DFT results

- rhombohedral BiEuO$_{6}$Sr$_{2}$ in R$\bar{3}$, rhombohedral: r2SCAN+rVV10 volume per atom 15.2 Å^3/atom
- orthorhombic O$_{8}$Rh$_{2}$SbTa in Cmm2, orthorhombic: DFT (r2SCAN) volume per atom 11.2 Å^3/atom
- tetragonal H$_{5}$InLa$_{2}$Ni$_{2}$ in P4/mbm, tetragonal: DFT (r2SCAN) ρ 6.48 g/cm3, decomposition energy ΔE$_{d}$ (compound minus competing phases) 130 meV/atom, cohesive energy E$_{c}$ 3.55 eV per atom, N(E$_{F}$) 0.53 per eV per atom
- Sr2CrO3Br in P4/nmm: r2SCAN+U+rVV10 theoretical electronic band gap 2.44 eV
- orthorhombic BTiV$_{2}$ in Cmcm, orthorhombic: DFT (PBE) volume per atom 12.1 Å^3/atom
- trigonal Al$_{7}$Na$_{3}$P$_{8}$ in P$\bar{3}$m1, trigonal: r2SCAN+rVV10 heat of formation -0.53 eV per atom
- cubic Co$_{4}$MgZr in F$\bar{4}$3m, cubic: DFT (PBE) maximum on-site magnetic moment 1.07 μB, magnetic polarization J 0.53 T, absolute DOS spin polarization at E$_{F}$ 55 %, energy by which FM order is favored over the best competing order 21 meV per magnetic atom
- tetragonal Rh$_{2}$Ta$_{9}$W$_{5}$ in I4/mmm, tetragonal: DFT (PBE) volume per atom 17.0 Å^3/atom
- Fe2Mo3N6 in P-31m: DFT (r2SCAN) (remark: the magnetic order is undecided) maximum on-site magnetic moment 3.48 μB, magnetic polarization J 0.49 T, absolute DOS spin polarization at E$_{F}$ 54 %, energy by which FM order is favored over the best competing order -39.2 meV per magnetic atom
- LiCo(SO4)2 in C2/m, element: Li: r2SCAN+U energy above the convex hull with all lithium removed 78 meV/atom
- orthorhombic MgNa$_{2}$Sn in Cmcm, orthorhombic: DFT (PBE) heat of formation -0.14 eV per atom
- NiPdF4 in I41md: r2SCAN+U fit to orders paramagnetic Curie temperature θ$_{p}$ by total-energy mapping of magnetic orders -214 K, magnon speed from a fit to the energies of magnetic configurations 14.6 km s⁻¹, molecular-field Néel point (fit to ordered spin states) 167 K